We ran DD-RSH-CAM on a zinc-on-molybdenum substitution (Zn_Mo) in molybdenite (molybdenum disulphide) (space group P63/mmc) (remark: a further charge may be stable; a charge may not be stable) and found that its q_min (lowest stable charge state) is -2 e.
We ran r2SCAN meta-GGA on a complex of a substitutional nitrogen impurity and a substitutional aluminum impurity (N_Ge–Al_Ge) in α-germanium (at the measured lattice, charge 0, C3v symmetry, local vibrational mode: the highest of 4, shared by the defect's N and Al) and found that its isotopic shift in harmonic frequency on replacing the defect's ¹⁴N with ¹⁵N is -13.6 cm^-1.
We ran rev-vdW-DF2 on r²SCAN+rVV10 geometries on the reaction Si-CH3 + H2S → Si-SH + CH4 of one molecule with one Si-CH3 bond in organosilicate glass (SiCOH) with one methyl group to each Si (modelled as Si22C22O33H66) (at one 1.84 Å bond picked for a low transition state, with the attacked Si bonded to 3 O and 1 C, and the leaving C to 3 H and 1 Si at angles of 111°, 111° and 112° to the bond) (remark: not checked against measurements; the glass is a bond-switching model) and found that its pre-reactive complex energy relative to the separated reactants (free molecule and empty glass) is -0.45 eV.
We ran r2SCAN meta-GGA on Ge on Al's site next to Y on Al's site in alpha-Al2O3 (space group R-3c) (charge -1) (remark: such values missed their lab check, which had only other elements) and found that its ΔEB(Al 2p) w.r.t. perfect bulk (initial-state approx., 1 atom, 2.3 Å from defect center) is -0.50 eV, its ΔEB(Al 2p) w.r.t. perfect bulk (initial-state approx., 1 atom, 2.5 Å from defect center) is -0.54 eV and its ΔEB(Al 2p) w.r.t. perfect bulk (initial-state approx., 1 atom, 4.1 Å from defect center) is -0.53 eV.
When a complex of silicon on the carbon site and silicon on the carbon site (Si_C–Si_C) in 4H-silicon carbide (space group P63mc) (4H polytype, charge +1, spin 1/2, on the hexagonal site of C and the hexagonal site of C, about Cs symmetry, nucleus: Si with 2 C at 1.81 Å and 2 Si at 2.17 Å, 2.17 Å from the atom with the most spin) is calculated with DD-PBE0 on HSE06 geometries (remark: the isotropic part lacks core polarization), the isotropic part of the ²⁹Si hyperfine tensor is -20.5 MHz and the ²⁹Si anisotropic hyperfine parameter b (with A∥ = a + 2b) is -23.2 MHz.
When the fragmentation of adsorbed Mo(C6H6) into one Mo adatom and adsorbed C6H6 on Mo(321) already carrying 16.2 O adatoms per square nanometer (supercell area of 1.11 nm²) is calculated with harmonic transition-state theory on r²SCAN+rVV10//rev-vdW-DF2 (remark: the same calculation in rev-vdW-DF2 missed its lab check on clean surfaces' barriers; the surface itself rearranges; the layer rearranges into a higher form than its reference, and a lower one may exist; a lower path may have been missed; only an estimate, as no saddle converged), the lg(k_rev/s⁻¹) at 300 °C, site-normalised, unit coverages is 12.3.
We ran r²SCAN molecular dynamics on the recoil ejection of H2O from the surface of α-cristobalite SiO2(101) with 4.9 single silanols per nm², then modified (added HF: 1.2 per nm²) (kick along the outward normal to the group H2O as a whole, which has no covalent bonds to the surface and whose H lies 0.12 Å below the highest atom, 1.63 nm² cell at 0 K, one trajectory after a recoil of 0.8522 eV) (remark: may be off, as the trajectory didn't conserve energy well) and found that its H2O restoring force (t = 17.8 fs) is 0.39 eV/Å, its H2O restoring force (t = 37.3 fs) is 0.38 eV/Å, its H2O restoring force (t = 59.8 fs) is 0.31 eV/Å and its H2O restoring force (t = 88.3 fs) is 0.14 eV/Å.
We ran rev-vdW-DF2 on Si3H8(ads) on TiSi2(111) (C54 phase, Si-terminated, precovered with N(CH3)2 at 3.7 × 10¹⁴ cm⁻²) (supercell area of 1.36 nm²) (remark: an adsorbed state may be short-lived; it may split as it lands) and found that its q_Bader(ads) is -0.01 e, its Δφ on adsorption is 0.09 eV and its wavenumber of the stiffest harmonic adsorbate mode is 2158 cm^-1.
We ran r²SCAN-D4/SMD//B3LYP-D4 on the aqueous wet-etch step in which water breaks the Si-Cl bond of the post-halogen-etch silicon model cluster Si(SiH3)3-Cl (no added explicit water, 1 mol L⁻¹ etchant, direct reaction path bypassing any adduct) (remark: this method missed its lab check) and found that its effective activation Gibbs energy at 25 °C (maximum rise above the lowest preceding minimum, reactants included) is 103.2 kJ/mol and its base-10 logarithm of the per-bond Eyring rate (s⁻¹) in neat water at 25 °C is -5.3.
We ran r²SCAN+rVV10 on a near-interface V_N–F complex for h-BN on single-layer MoS2 (1.8 Å into the h-BN from interface 1) (remark: one site in one model; includes a wider rearrangement of the stack; its depth differs with its charge; not checked against measurements) and found that its binding energy (positive if bound) relative to interstitial F 3.2 Å into the h-BN (Fermi level at the CBM of monolayer MoS2) is 2.92 eV.
When a tungsten-on-zirconium substitution (W_Zr) in monoclinic zirconium dioxide (space group P21/c) (charge +1, spin 1/2, about C1 symmetry, nucleus: O with 1 W at 2.02 Å and 2 Zr at 2.10 Å, 2.02 Å from the atom with the most spin) is calculated with HSE06 hybrid DFT, the smallest-magnitude principal value of the ¹⁷O hyperfine tensor is 3.89 MHz, the principal component of A(¹⁷O) with the second-largest magnitude is -5.51 MHz, the ¹⁷O principal hyperfine coupling constant (largest in magnitude) is 5.72 MHz and the core-polarization contribution to the ¹⁷O isotropic hyperfine coupling constant is 0.59 MHz.
When a free-standing (-111) slab of monoclinic (P21/c) ZrO2 with 6 cation layers (both faces carrying 2 H2O each, Gd-doped (2 Gd for Zr, 1 V_O) per 44 Å² cell, dopants in the middle of the film) is calculated with r²SCAN+rVV10 (remark: not checked against measurements), the average bond-vector change from doping in the 1-from-surface cation layer, both-face mean is 0.07 angstrom, the average bond-vector change from doping in the 2-from-surface cation layer, both-face mean is 0.12 angstrom and the average bond-vector change from doping in the 3-from-surface cation layer, both-face mean is 0.28 angstrom.
We ran r2SCAN meta-GGA on an O atom (bonded to 1 Ga and 2 Zn; to 1 Ga and 3 Zn without the defect; 3.60 Å from the defect) at interstitial H (charge -1; as a hydroxyl; nearest metals Zn at 2.2 Å, Zn at 2.4 Å, Zn at 2.5 Å, Zn at 2.6 Å and Zn at 2.7 Å) in amorphous oxide of Ga and Zn in the atomic ratio 1:2 (remark: such values missed their lab check; a learned potential made the glass; metals trap two of the electrons, and in HSE06 such forms are almost never as stable as charge +1; includes a lasting rearrangement of the glass) and found that its ¹⁷O quadrupole coupling C_Q (eQV_zz/h) is 4.53 MHz and its EFG asymmetry parameter η is 0.57.
When Al(CH3CH(CH2)CH3)3* + CuI* → Al(CH3CH(CH2)CH3)3I* + Cu* over the η2-CuAl(001) surface terminated by Al and Cu (cell axes b < c < a) is calculated with harmonic transition-state theory on r²SCAN+rVV10//rev-vdW-DF2 (remark: the same calculation in rev-vdW-DF2 missed its lab check on barriers; only an estimate, as no saddle converged), the lg(k_rev/s⁻¹) at 300 °C, site-normalised, unit coverages is 13.1.
We ran RPBE//r²SCAN+rVV10 on the removal of one surface atom as ZrCl4(g) on clean ZrN(100) surface after uptake of 9.5 Cl atoms/nm² (0.84 nm² supercell) (remark: not checked against measurements; an upper bound) and found that its lowest-energy removal cost among the sites examined, any ligands taken off the surface is 0.55 eV.
We ran HSE06 hybrid DFT on an Al vacancy in the near-interface region of SiO2 on polar-face Al0.25Ga0.75N (5.9 Å deep in Al0.25Ga0.75N, measured from interface 1 (metal-polar (0001) face of Al0.25Ga0.75N against SiO2), 4 N neighbours) (remark: one site in one model; the defect moves or rebonds away from this site; includes a wider rearrangement of the stack; not converged with the cell's size; an unsure charge correction; this method missed its lab check) and found that its effective correlation energy U_eff at charge state +3 is 0.92 eV.
We ran rev-vdW-DF2//r²SCAN+rVV10 on the reaction Hf* + 4 F* + 3 H2O(g) → Hf vacancy + HfF(OH)3(g) + 3 HF(g) at a top Hf atom (originally bonded to 6 F; already out on the surface, 6.3 Å from its lattice site) on m-HfO2(-111) fluorinated to 18.3 F per nm² (reconstructed surface, 1.31 nm² cell) (remark: r2SCAN+rVV10 missed its lab check on which materials etch; the surface has many rebuilt forms, and lower ones may exist; the surface is metastable, as it has a lower form) and found that its ΔE_rxn per atom removed (overall reaction) is 3.58 eV.
We ran RPBE//r²SCAN+rVV10 on the ligand transfer O* + CCl4 → O-CCl3* + Cl*, which hands Cl to a top Y atom (originally bonded to 5 O) on clean (111) surface of bixbyite Y2O3 (1.94 nm² supercell) (remark: not checked against measurements; the ligand ends on another atom) and found that its reaction energy referenced to the separated reactants is -2.78 eV.
We ran transition-state theory on ωB97M-V//r²SCAN+rVV10 on the reaction O-Hf(C5H5)(NMe2)2* + H2O → O-Hf(C5H5)(NMe2)(OH)* + HNMe2 (co-reactant's ligand exchange; following O-H* + HfCp(NMe2)3 → O-Hf(C5H5)(NMe2)2* + HNMe2; the grafted Hf is bonded to one O and one OH of the surface) on a-HfO2 surface, OH coverage 6.7 nm⁻² (1.19 nm² supercell) (remark: r2SCAN+rVV10 missed its lab check on barriers; a higher saddle may lie on the way; one patch of a glass that a learned potential made; the barrier may be largely the molecule's release from another site) and found that its log10 k_ads→TS (k in s⁻¹) at 400 °C is 6.6.
We ran r²SCAN on r²SCAN+rVV10 geometries on the reaction Ge-Ge + NH3 → Ge-NH2 + H-Ge of one molecule with one Ge-Ge bond in amorphous phase of GeSe (at one representative 2.47 Å bond, attacked Ge coordinated to 2 Se and 2 Ge, leaving Ge coordinated to 2 Se and 2 Ge at 91°, 102° and 151° to that bond) (remark: the same calculation in r2SCAN+rVV10 missed its lab check on reaction energies; a learned potential made the glass) and found that its energy of reaction from the separated gas molecule and glass, negative when energetically favored is 2.00 eV.
When a single Pd atom adsorbed at the B step edge (triangular microfacet) of Ru(0001) is calculated with transition-state theory on RPBE with PBEsol's prefactor (remark: the same calculation in r2SCAN+rVV10 missed its lab check on barriers), the terrace hopping rate per path at 25 °C is 2.3e+09 s⁻¹, the terrace hopping rate per path at 100 °C is 9.1e+09 s⁻¹ and the terrace hopping rate per path at 250 °C is 4.3e+10 s⁻¹.
When a single W adatom on Cu(111) with Bi in a quarter of its top layer is calculated with r²SCAN+rVV10 (remark: this method missed its lab check on metal adatoms; the adatom is metastable, as it's lower once it enters or rearranges the surface; functionals disagree on its spin; the added element's arrangement is assumed), the adatom adsorption energy E_ads (gas-phase atom as zero, negative if bound) is -3.628 eV.
We ran HSE06-D3//r²SCAN+rVV10 on SiH2Cl2 adsorbed on fluorinated hexagonal La2O3(0001) with 15.0 F per nm² (molecular adsorption, coverage 0.83 nm⁻²) (remark: not checked against measurements; one of several forms of this termination; the surface is metastable, as it has a lower form) and found that its adsorption energy E_ads (negative = exothermic) is -0.74 eV.
We ran optB88-vdW on rev-vdW-DF2 geometries on an ordered monolayer of the carboxylic acid C3H6O2 (R-COOH → RCOO* + H*, R = ethyl, H* on a surface anion) on unmodified AlN (10-10) surface (grafting density 3.24 molecules/nm², 1 per simulation cell) (remark: this kind of calculation missed its lab check; such changes were mostly too negative) and found that its Φ_coated − Φ_uncoated (step in E_vac at zero band bending) is -1.87 eV.